Calculated properties

clean (001) face of HfO$_2$ in the monoclinic phase, C atom (bonded to 2 H, C and Zn) of intact adsorbed ZnEt2, adsorption density 0.95 nm⁻² by r2SCAN ΔSCF on r2SCAN+rVV10 geometries (remark: its lab check passed, but had no case like this; the surface is metastable, as it has a lower form) -> C 1s binding energy (referenced to the vacuum level of the adsorbate-free surface, calibrated to one measured line) 289.15 eV